DFT results

Calculations on Sc₂CF₂ in R3̄m, rhombohedral with vdW-DF-cx yield a calculated smallest direct gap of 1.369 eV.